Calculated properties

According to PET-OMAD-S (machine-learned potential), HfZrGa (space group Ima2) has a VRH shear modulus G of 53.37 GPa, a VRH-averaged elastic modulus E of 137.2 GPa, a frequency of the highest optical mode at Γ in the computed cell of 233.7 1/cm, a mixing energy relative to Zr₂Ga and Hf₂Ga in the I4/mcm structure of 0.908 meV/atom, a polycrystalline Poisson's ratio ν (Hill average) of 0.285 and a longitudinal wave velocity of the polycrystalline aggregate of 4.282 km s⁻¹.
According to DFT (PBEsol), Tl₄Al₄P₄Sb₃As (space group P3m1) has an atomic volume of 26.9 A^3/atom.
According to DFT (PBEsol), TiPtSi₂ (100) (space group Pmn2₁) (8.1 Å thick film) has a N(E) within ~0.2 eV of E_F of 0.491 states/eV per atom.
At the DFT (PBEsol) level, the (100) surface of LaSi2TaO8 (space group I-4m2) (10.3 Å film) shows a CBM depth below vacuum of 3.97 eV.